crystal  space group  theory  result
Na₂SrAg₂Sb₂  R3̄m  r2SCAN+rVV10  in-plane electron effective mass m*ab 0.40 m_e; electron effective mass me* along the c direction 0.24 m_e
SiS₂ (silicon(IV) sulfide)  Pna2₁  r2SCAN shifted to the HSE06 gap  long-wavelength refractive index 2.26; ε_inf 5.13; real refractive index (589 nm) 2.35; long-wavelength Δn 0.026; optical birefringence at 589 nm 0.021; Abbe number (νd) 21
C₅H₆N₂  P2₁2₁2₁  r2SCAN+rVV10 shifted to the HSE06 gap  long-wavelength refractive index 1.81; ε_inf 3.28; real refractive index (589 nm) 1.86; long-wavelength Δn 0.327; optical birefringence at 589 nm 0.374; Abbe number (νd) 21
MgTaPd14  P4/mmm  DFT-r2SCAN  D(EF) 0.82 per eV per atom